First-principles data

[PBE0-D3(BJ)/SMD//B3LYP-D4 with 12 explicit outer waters] the aqueous equilibrium [Cu(H2O)6]²⁺ + CO3²⁻ ⇌ [Cu(CO3)(H2O)4] + 2 H2O, ligand, in any protonation state: carbonate (remark: the same calculation in ωB97M-V/SMD missed its lab check; the method's mean absolute error on like measurements is 2.2 log units): log10 of the binding constant at 25 °C = 12.7
[G0W0 from r2SCAN + r2SCAN relaxation energies] sinoite (Si2ON2), Cr_{Si} center (remark: less sure for a partly filled d or f shell; a charge may not be stable; the carriers may be the host's own; the host's gap may be too narrow; not converged with the cell's size; not checked against measurements): transition level above valence band (+2/+1) = 0.38 eV
[r2SCAN with a full core hole] amorphous indium gallium oxide with an atomic In:Ga ratio of 1:1, O atom (of a hydroxyl; neighbours In at 2.07 Å (which has 4 O), In at 2.18 Å (5 O); H at 0.981 Å; 0.98 Å from the defect) at interstitial H (charge +1; as a hydroxyl; nearest metals In at 2.6 Å, In at 2.7 Å, Ga at 2.8 Å, In at 2.8 Å and Ga at 2.9 Å), 1 eV broadening applied, energy calibrant: measured ZnO peak (remark: not checked against measurements; a learned potential made the glass): peak cross-section of the O K-edge absorption (1st of 2 peaks) = 0.61 Mb, peak cross-section of the O K-edge absorption (2nd of 2 peaks) = 1.34 Mb
[PBEsol] wurtzite GaN with O on 6.25% of the anion sites and compensating vacancies on 2.08% of the cation sites, stress-free, Ga47N45O3 cell, uniform polarization reversal through the layered hexagonal structure: spontaneous polarization (half the charge switched along c) = 129.5 μC/cm²
[r2SCAN on r2SCAN+rVV10 geometries] bare Ru(0001), surface Ru atom (bonded to H and 9 Ru; level with the adsorbate-free surface's top heavy atom; one of 2 alike) beside reacted RuCp2 (split into C10H9Ru (on Ru) and H (on Ru)), coverage 0.99 per nm² (remark: other products may be lower): Bader charge of Ru (ground state) = 0.01 e, Bader charge of Ru (with the core hole, counting its charge) = -0.28 e
[r2SCAN on HSE06 geometries] InGaZnO4 (space group P2/m), vacancy of Ga, Ga and Zn ordered in rows, charge -2, spin 1/2, about Cs symmetry, nucleus: In with 6 O at 2.10 to 2.25 Å, 3.49 Å from the atom with the most spin (remark: this charge is never the stable one; a lower, rearranged state exists; the state is in doubt; the isotropic part lacks core polarization): isotropic ¹¹⁵In hyperfine coupling a = -11.2 MHz, axial ¹¹⁵In hyperfine coupling b (A∥ = a + 2b) = 0.25 MHz
[PBE0-D3(BJ)] gaseous GeMe3(tBu): shortest Ge-C distance (centre to ligand) = 1.955 Å, longest Ge-C distance (centre to ligand) = 1.983 Å, intrinsic atomic orbital charge on the central Ge = 0.98 e, Bader charge on the central Ge = 1.58 e
[r2SCAN+rVV10] NO adsorption complex on clean Pt(111), undissociated, 0.94 molecules/nm² (remark: this method missed its lab check; the program warned about an electronic state): adsorption energy (negative if bound) = -2.08 eV